With DFT (LDA), we obtain for Ni substituting for Co in TaCoGe [F-43m] (1 in 8) (remark: doubtful: it includes the strain energy of another functional's geometry) an energy of substitution of 0.96 eV.
With r2SCAN-L, we obtain for anti-PbCl2-type Cs2S a calculated minimum direct band gap of 2.449 eV.